Simulation summary

Calculations on antiperovskite Yb3AlC in #221 (same cell size and shape as Yb3InC) with BEEF-vdW yield a reflectance at 589 nm of 42.12 %, a refractive index at 589 nm of 1.266, an extinction coefficient at 589 nm of 1.901, a refractive index at 193 nm of 0.657 and an extinction coefficient at 193 nm of 1.052.
Calculations on KRuBi2O6 in #146 (-1.2% (0001) biaxial strain) with r²SCAN (remark: doubtful) yield a reflectance at 589 nm of 26.16 %, a refractive index at 589 nm of 2.428, an extinction coefficient at 589 nm of 1.184, a refractive index at 193 nm of 1.912 and an extinction coefficient at 193 nm of 1.619.
With r²SCAN, we obtain for cadmium orthogermanate in #139 (same cell size and shape as Pb2GeO4) a reflectance at 589 nm of 18.89 %, a refractive index at 589 nm of 2.446, an extinction coefficient at 589 nm of 0.434, a refractive index at 193 nm of 1.804 and an extinction coefficient at 193 nm of 0.911.
Calculations on CoSbTe in #31 (same cell size and shape as IrSbTe) with r²SCAN yield a reflectance at 589 nm of 55.31 %, a refractive index at 589 nm of 4.697, an extinction coefficient at 589 nm of 3.096, a refractive index at 193 nm of 1.284 and an extinction coefficient at 193 nm of 1.923.
Calculations on AgPtCuAl5 in #99 with r²SCAN yield a reflectance at 589 nm of 72.24 %, a refractive index at 589 nm of 2.484, an extinction coefficient at 589 nm of 4.864 and an extinction coefficient at 193 nm of 1.870.
Calculations on AuZn2Pb in P4/mmm (on the lattice of AuZn2Ga) with r²SCAN yield a reflectance at 589 nm of 76.64 %, a refractive index at 589 nm of 2.888, an extinction coefficient at 589 nm of 5.860, a refractive index at 193 nm of 0.884 and an extinction coefficient at 193 nm of 1.790.
Calculations on LaLu2TaO7 in Cmcm with HSE06+BSE yield a reflectance at 589 nm of 13.53 % and a refractive index at 589 nm of 2.164.
Calculations on CaAu4P2 in #166 with r²SCAN yield a reflectance at 589 nm of 49.52 %, a refractive index at 589 nm of 3.311, an extinction coefficient at 589 nm of 2.766, a refractive index at 193 nm of 1.609 and an extinction coefficient at 193 nm of 1.803.
Calculations on InB3NP3 in Pm (on the lattice of GaB3NP3) with r²SCAN yield a reflectance at 589 nm of 26.65 %, a refractive index at 589 nm of 3.058, an extinction coefficient at 589 nm of 0.456, a refractive index at 193 nm of 2.764 and an extinction coefficient at 193 nm of 2.804.
Calculations on Ir3Cd7 in #229 with r²SCAN yield a reflectance at 589 nm of 60.71 %, a refractive index at 589 nm of 2.757, an extinction coefficient at 589 nm of 3.735, a refractive index at 193 nm of 0.995 and an extinction coefficient at 193 nm of 1.457.
Calculations on HgO in R3m with r²SCAN yield a reflectance at 589 nm of 21.33 %, a refractive index at 589 nm of 2.306, an extinction coefficient at 589 nm of 0.892, a refractive index at 193 nm of 1.863 and an extinction coefficient at 193 nm of 0.588. In the lab, HgO (yellow, Pnma) shows a refractive index of 2.37.
With AK13, we obtain for AgSc2AlO5 in #156 a reflectance at 589 nm of 16.75 %, a refractive index at 589 nm of 2.319, an extinction coefficient at 589 nm of 0.357, a refractive index at 193 nm of 2.484 and an extinction coefficient at 193 nm of 0.827.